B4P2AsSb [P-4m2] by HSE06 => bulk modulus B0 148 GPa
Lu2CN2O2 [P63/mmc] by SevenNet-l3i5 (machine-learned potential) => bulk modulus B0 136 GPa
Ca2In4Si3Ge [Cm] by PBEsol => bulk modulus B0 52 GPa
InGa2AlSb4 [Cm] by PBEsol => bulk modulus B0 50 GPa